DFT results

When Nb3Ni8Pd (space group I4/mmm) is calculated with r²SCAN, the net moment is 0.0 μB per atom.
When Nb4Pt5Sn5 (space group I-4) is calculated with r²SCAN, the net moment is 0.0 μB per atom.
When Pt8GeB3 (space group P-3m1) is calculated with r²SCAN, the net moment is 0.0 μB per atom.
When Sc3SeS2 (space group Immm) is calculated with r²SCAN, the net moment is 0.0 μB per atom.
We ran r²SCAN on Ti4Mo5Al23 (space group P4/mmm) (remark: the magnetic order is undecided) and found that its net moment is 0.0 μB per atom.
When Ce4C3N (space group Pm-3m) is calculated with r²SCAN, the net moment is 0.0 μB per atom.
When CaY3CuAu3Si4 (space group Cmcm) is calculated with r²SCAN, the net moment is 0.0 μB per atom.
We ran r²SCAN on WSi2N4 (space group P-6m2) and found that its net moment is 0.0 μB per atom.